Crystal	System	Theory	net spin moment inside the atomic spheres of the MoCl at 146.63 fs [μB]	net spin moment inside the atomic spheres of the MoCl at 186.82 fs [μB]	net spin moment inside the atomic spheres of the MoCl at 235.14 fs [μB]
initially clean Mo(110) surface with Cl at a coverage of 3.6 × 10¹⁴ cm⁻²	recoil ejection of MoCl from the surface, MoCl kicked as a unit along the outward surface normal, shared ligands included, bound by 10 Mo-Mo and 2 Cl-Mo bonds, Mo 1.92 Å below the topmost atom, 0.84 nm² supercell, T = 0 K, one 9.604 eV recoil trajectory	r²SCAN molecular dynamics	3.92	3.93	4.06